Computed values

Within r2SCAN+U, trigonal CsNaNpBr6 (space group No. 163) is found to have an average volume per atom of 43.1 Å3/atom.

tetragonal MgSn3 (space group No. 139) was studied in r2SCAN, where its average volume per atom equals 25.5 Å3/atom.

monoclinic Ca2ZnPtO6 (space group No. 14) was studied in r2SCAN, where its average volume per atom equals 11.6 Å3/atom.

Within r2SCAN, RhPdPt4 (space group Fddd) is found to have an average volume per atom of 15.0 Å3/atom.